First-principles data

Task: estimate the DFT (r2SCAN) result for the (110) surface plane of GaCd2Ag2AsTe6 [Cm].
Answer: surface energy per unit area 0.24 J/m²

Task: estimate the DFT (r2SCAN) result for the (113) surface plane of NiTcSc2 [P4/mmm].
Answer: surface energy per unit area 1.76 J/m²